Task: estimate the DFT-PBEsol result for CdN6 (space group #5) (under an applied pressure of 5 GPa).
Answer: lowest optical phonon at the zone centre (negative if imaginary) 63.52 cm⁻¹, mean electronic relative permittivity 4.419 and long-wavelength refractive index (mean over directions) 2.102

Task: estimate the DFT-r2SCAN result for Ge5Si3C6 (space group #8).
Answer: lowest optical phonon at the zone centre (negative if imaginary) 95.52 cm⁻¹

Task: estimate the PET-OMAD-S (machine-learned potential) result for Sc3In (space group P63/mmc) (on the lattice of Ti3In).
Answer: lowest optical phonon at the zone centre (negative if imaginary) 136.4 cm⁻¹

Q: What does DFT-HSE06 give for Nb3Rh (space group Pm-3n) (-1% uniaxial strain along [110])?
A: The lowest optical phonon at the zone centre (negative if imaginary) is 111.2 cm⁻¹.

Task: estimate the DFT-r2SCAN result for GaAl4N2P3 (space group #119).
Answer: lowest optical phonon at the zone centre (negative if imaginary) 97.89 cm⁻¹, mean lattice thermal conductivity at 300 K 28.51 W/(m K), lattice thermal conductivity across the c axis at 300 K 34.62 W/(m K) and mean lattice thermal conductivity at 300 K with a single isotope of each element 28.93 W/(m K)

Task: estimate the BEEF-vdW result for ZnI2 (space group P-3m1).
Answer: lowest optical phonon at the zone centre (negative if imaginary) 36.95 cm⁻¹

Task: estimate the DFT-r2SCAN result for CaZr2SeO8 (space group #65).
Answer: lowest optical phonon at the zone centre (negative if imaginary) 92.41 cm⁻¹

Q: What does PET-OMat-S (machine-learned potential) give for RbAu3Si (space group #160) ((11-20) in-plane biaxial strain of +1%)?
A: The lowest optical phonon at the zone centre (negative if imaginary) is 31.37 cm⁻¹.